| Crystal | Space group | Theory | Result |
|---|---|---|---|
| tetragonal TiNF | P4/nmm, tetragonal | hybrid DFT (HSE06) | calculated band gap 1.52 eV |
| rhombohedral SrNi2Zn | R-3m, rhombohedral | DFT (r2SCAN) | reflectance (450 nm) 54 %; reflectance (550 nm) 52 %; reflectance (633 nm) 50 %; reflectance (650 nm) 51 % |